AlGa₂O₆Sc (space group P1), +1.5% biaxial strain in the (100) plane, other dimensions held / DFT-PBEsol (remark: doubtful) / hole effective mass (harmonic mean over directions): 3.437 mₑ
cubic chromium mononitride / PBE+D2 (remark: not the ground state) / net spin moment: 1.19 μ_B/atom
cubic rubidium cadmium trifluoride / DFT-PBE / calculated energy gap: 3.23 eV
AuCl₂Na (space group Amm2) / DFT-PBEsol / volume: 21.5 Å³/atom